Computed values

a regular Al-O bond near the interface of amorphous Al2O3 on amorphous SiO2, 0.6 Å into the amorphous Al2O3 from interface 1, total charge 0, reaction: among the atoms of Al-O + HF, a step that breaks Al-O, Al-O, Al-F and O-H and forms Al-F, Al-F, O-H and O-H; HSE06 (remark: one path at one site in one model; a more direct path may be much lower; not checked against measurements); transition-state energy relative to the isolated neutral site and gas-phase HF 1.58 eV